Crystal & Space group & Case & Theory & Remark & Isotropic hf interaction constant a of ⁶⁹Ga [MHz] & ⁶⁹Ga anisotropic hyperfine parameter b (A∥ = a + 2b) [MHz] \\
\hline
wurtzite GaN & P63mc & Fe on Ga's site next to Zn on Ga's site, charge -1, spin 5/2, about Cs symmetry, nucleus: Ga with 4 N at 1.94 to 1.95 Å, 3.19 Å from the atom with the most spin, mean of 2 alike, the higher in isotropic coupling's size of 2 such & hybrid DFT (HSE06) & the isotropic part lacks core polarization & 6.46 & 0.90 \\